* CmS2 (P2_1/m, #11), [001] axis strained uniaxially by -0.8%: MS1 largest local magnetic moment (spin contribution) 6.749 μB
* CrKRb2I6 (P-3m1, #164): DFT-HSE06 largest local magnetic moment (spin contribution) 3.234 μB
* MnH12TeO9 (R3), at 3 GPa: DFT-PBEsol largest local magnetic moment (spin contribution) 4.410 μB
* AlCr (Fd-3m, #227), (110)-plane biaxial strain: -1.5%: rMS-RPBEl largest local magnetic moment (spin contribution) 2.542 μB, ΔE vs. the undeformed cell 4.918 meV per atom, avg. in-plane stress (+ = tension) -3.966 GPa